(Si_WV_S) pair in suspended monolayer 2H-WS₂
functional: r2SCAN+rVV10
remark: such values missed their lab check
E(+/0) - E_VBM: 0.13 eV
E_CBM - E(+/0): 1.85 eV
vacuum-referenced (+1/0) charge transition level: -5.83 eV
E(0/-) - E_VBM: 1.39 eV
E_CBM - E(0/-): 0.58 eV
vacuum-referenced (0/-1) charge transition level: -4.56 eV